Calculated properties

Formula  Space group  System  Functional  Remark  Result
Ca3ZnSi2  Pnma  -  r2SCAN  -  formation energy from the elements -0.5 eV per atom
Mn3Sn2  Pnma  -  r2SCAN  -  D_calc 7.24 g/cm³; energy above the convex hull of competing phases -17 meV atom⁻¹; atomization energy per atom 3.30 eV per atom; density of states at the Fermi level 0.58 per eV per atom
FeCo2Sn3  Pmma  -  r2SCAN  -  B0 102 GPa
Ag2Ga2TeSe3  C2  temperature: 600, bands: hse06, carriers: holes, doping: 19  phonons at Γ and the response to a field (r2SCAN)  -  static relative permittivity supplied to AMSET 11.1; ħω_po 24 meV
Zn3ScGaO6  R3m  -  r2SCAN  -  B0 171 GPa
Ti3Si2  P4/mbm  -  r2SCAN  -  average volume per atom 15 A^3/atom
Ba5Bi2O2  Ima2  -  r2SCAN  without LO-TO splitting  maximum zone-center phonon frequency (no LO-TO splitting) 333 cm^-1
ZnIn2Te4  I-4  -  r2SCAN's bands fitted to HSE06's (with spin-orbit coupling)  -  band gap used in the calculation (HSE06 with spin-orbit coupling) 1.45 eV
Ti2V4O9  P-3c1  gap: HSE06, wavelength: 540, thickness: 500  r2SCAN+U with independent particles and HSE06's gap  -  difference in optical absorption threshold between polarizations 0.09 eV; maximum theoretical power conversion efficiency (PCE) of a solar absorber layer 500 nm thick 29.9 %; ion-clamped dielectric constant within the independent-particle approximation (IPA) 8.00
Li5NbO5  C2/m  -  r2SCANh  -  theoretical energy gap 4.5 eV
AgFe2Mo3O12  P-1  -  r2SCAN+U with independent particles and r2SCAN+U's gap, where absorption reaches 1 per μm  -  E(α = 1 μm⁻¹) 0.81 eV
Bi3O2S3  C2/m  wavelength: 980, thickness: 1500, diameter: 20, bias: 2, gap: HSE06, bands: hse06  AMSET (on HSE06's bands)  -  electron mobility in the photodiode 121.3 cm²/Vs; hole mobility in the photodiode 12.9 cm²/Vs
chalcopyrite LiInSe2  I-42d  -  HSE06  -  phonon thermal conductivity in the direction of highest conductivity at 300 K from HSE06 Boltzmann transport calculations 9.15 W/m-K
Ba2Mg3F10 (001)  C2/m  -  r2SCAN  -  surface formation energy 0.8 J m⁻²
Ca3Mg2Fe(CO3)6  P-1  -  r2SCAN+U  -  average volume per atom 11 A^3/atom
Pb2Sb2Te4S  P-3m1  -  strained cells' stresses (r2SCAN+rVV10)  -  longitudinal modulus CL as entered in AMSET 66 GPa